1. a-InGaZnO4 obtained at a quenching rate of 270 K ps⁻¹, Ga atom (bonded to 5 O; to 4 O without the defect; 2.65 Å from the defect) at interstitial H (charge -1; as a hydroxyl; nearest metals Ga at 2.6 Å, Zn at 2.6 Å, Ga at 2.7 Å, Zn at 2.7 Å and In at 3.0 Å): LAK on r2SCAN geometries (remark: such values missed their lab check; a learned potential made the glass; it may ionize in a larger cell; metals trap two of the electrons, and in HSE06 such forms are almost never as stable as charge +1; includes a lasting rearrangement of the glass; the sign means little, as η is near 1) quadrupole coupling C_Q of ⁷¹Ga 9.4 MHz